First-principles data

crystal & symmetry & method & hole mass 16° off the (010) normal [mₑ] & hole effective mass at 16° from the a axis [mₑ] & m$_{h}$ at 13° to [001] [mₑ] \\
\hline
α-copper molybdate & P$\bar{1}$ & DFT-r2SCAN & 11 & 24 & 38 \\